Calculated properties

[r²SCAN+rVV10] 1T-VS2: N(EF) = 0.15 per eV per atom
[r²SCAN+rVV10] neodymium antimonide (Nd2Sb) in I4/mmm, No. 139: net magnetic moment excluding 4f moments = 0.73 μB per formula unit, μ₀M (excl. 4f moments) = 0.093 T, degree of spin polarisation at the Fermi energy in per cent (4f moments omitted) = -33
[r²SCAN] Sr2RhPdAl4 intermetallic in Amm2, No. 38: Rh-site Vzz = 8.38 ×10²¹ V/m², EFG asymmetry parameter η at the Rh site = 0.04, Pd-site Vzz = 8.86 ×10²¹ V/m², EFG asymmetry parameter η at the Pd site = 0.27, Pd NQCC (absolute value) = 141 MHz, maximum palladium nuclear quadrupole resonance (NQR) frequency = 41.8 MHz
[r²SCAN] Ca3ScMg4 intermetallic in P4/mmm, No. 123: worst-axis resistivity scaling figure of merit ρ0 × λ = 15.1 ×10⁻¹⁶ Ω m², transport spin polarization = -5 %
[r²SCAN] PdCu3Ga8 intermetallic in Pm-3m, No. 221: N(EF) = 0.29 per eV per atom
[r²SCAN+rVV10] thallium tin sulfide (Tl4SnS4) in P21/c, No. 14: Sn-site Vzz = 1.85 ×10²¹ V/m², EFG asymmetry parameter η at the Sn site = 0.72
[r²SCAN] Dy3Ag4Sn4 intermetallic in Immm, No. 71: ωp = 2.96 eV, r.m.s. Fermi speed = 6.21 ×10⁵ m/s, λ × ρ0 = 37.7 ×10⁻¹⁶ Ω m², min. plasma freq. = 2.15 eV, maximum plasma frequency = 3.68 eV, product of bulk resistivity and mean free path (ρ0λ) along the optimal axis = 27.0 ×10⁻¹⁶ Ω m²
[r²SCAN with spin–orbit coupling] Al2 Cd1 Se2 Te2 in P1, No. 1: Eg (r2SCAN+SOC) = 2.19 eV
[r²SCAN] titanium molybdenum antimonide (Ti3Mo3Sb2) in R32, No. 155: abs. cross section per particle volume (small sphere in water, 400–700 nm) = 9.7 μm²/μm³, abs. cross section per particle volume (small sphere in water, 700–1350 nm) = 3.2 μm²/μm³
[r²SCAN] Zr5CuAl2 intermetallic in Pbam, No. 55: ωp = 2.16 eV, r.m.s. Fermi speed = 2.03 ×10⁵ m/s, λ × ρ0 = 23.0 ×10⁻¹⁶ Ω m², min. plasma freq. = 1.86 eV, maximum plasma frequency = 2.42 eV, product of bulk resistivity and mean free path (ρ0λ) along the optimal axis = 19.0 ×10⁻¹⁶ Ω m²
[r²SCAN] CaPd2Sn intermetallic in Pmmn, No. 59: shear modulus μ = 19.7 GPa, tensile modulus = 52.3 GPa, Poisson's ratio = 0.32, crystallographic density Dx = 7.26 g cm⁻³, bulk modulus of elasticity = 45.7 GPa, universal elastic anisotropy (AU) = 4.9
[r²SCAN] Fr1 O8 Se2 Y1 in P-3, No. 147: mean atoms-in-molecules (AIM) charge on Fr = 0.94 e, mean atoms-in-molecules (AIM) charge on Y = 2.37 e, mean atoms-in-molecules (AIM) charge on Se = 3.03 e, mean atoms-in-molecules (AIM) charge on O = -1.17 e
[r²SCAN] Sr2ScIr4Sn3 intermetallic in P-4m2, No. 115: Sr 4d PDOS at EF (states/eV/Sr atom) = 0.36, Sc 3d PDOS at EF (states/eV/Sc atom) = 0.48, Ir 5d PDOS at EF (states/eV/Ir atom) = 0.32, Sn 5s PDOS at EF (states/eV/Sn atom) = 0.046, Sn 5p PDOS at EF (states/eV/Sn atom) = 0.28
[r²SCAN] Y3Rh2Ir7 in R-3m: nearest-neighbour spacing d(Ir–Ir) = 2.62 Å, nearest-neighbour Rh–Ir distance = 2.62 Å, nearest-neighbour Y–Ir distance = 3.03 Å, nearest-neighbour Y–Rh distance = 3.04 Å
[r²SCAN] FeNi3Zn2 intermetallic in P4/mmm, No. 123: abs. cross section per particle volume (small sphere in water, 400–700 nm) = 19 μm²/μm³, abs. cross section per particle volume (small sphere in water, 700–1350 nm) = 3.9 μm²/μm³
[r²SCAN] Mg2Pd2Au7 in Immm: imaginary part of the interband dielectric function at 0.5 eV = 68, imaginary part of the interband dielectric function at 0.75 eV = 30, imaginary part of the interband dielectric function at 1 eV = 29, imaginary part of the interband dielectric function at 1.25 eV = 29, imaginary part of the interband dielectric function at 1.5 eV = 20, imaginary part of the interband dielectric function at 2 eV = 14
[r²SCAN] Y10IrAl3 intermetallic in P63/mmc, No. 194: nearest-neighbour Y–Ir distance = 2.79 Å, nearest-neighbour Y–Al distance = 3.06 Å
[r²SCAN] ZrCuIn in P-62m: average imaginary part of the interband relative permittivity (800–2500 nm) = 39
[r²SCAN] Ba6Sr3Ca2 in C2/m: nearest-neighbour spacing d(Ca–Ca) = 3.88 Å, nearest-neighbour Ba–Ca distance = 4.06 Å, nearest-neighbour Ba–Sr distance = 4.16 Å, nearest-neighbour spacing d(Ba–Ba) = 4.27 Å, nearest-neighbour spacing d(Sr–Sr) = 4.27 Å
[r²SCAN shifted to the HSE06 gap] sodium copper oxide (NaCuO) in I4/mmm, No. 139: real part of the refractive index at 589 nm with the electric field perpendicular to c = 2.19, refractive index at 589 nm for light polarized along c = 2.02
[r²SCAN] ScMgZnIn intermetallic in Pmmm, No. 47 (remark: metallic, and in good metals electrons carry most of the heat): Pugh ratio (K/G) = 1.81, P-wave velocity VP = 4.71 km/s, shear sound velocity = 2.65 km/s, mean sound velocity vm = 2.95 km/s, T_Debye = 324 K, minimum phonon thermal conductivity = 0.76 W/(m K)
[r²SCAN] Pd3Pt3Cu2 intermetallic in Pmmm, No. 47: average imaginary part of the interband relative permittivity (800–2500 nm) = 49
[r²SCAN+U shifted to the HSE06 gap] manganese niobium molybdenum oxide (MnNbMoO6) in P42nm, No. 102: real part of the refractive index at 589 nm with the electric field perpendicular to c = 3.59, refractive index at 589 nm for light polarized along c = 2.64
[r²SCAN] HfNiZn2 intermetallic in Cmcm, No. 63 (remark: metallic, and in good metals electrons carry most of the heat): Pugh ratio (K/G) = 2.88, P-wave velocity VP = 4.45 km/s, shear sound velocity = 2.17 km/s, mean sound velocity vm = 2.44 km/s, T_Debye = 296 K, minimum phonon thermal conductivity = 0.81 W/(m K)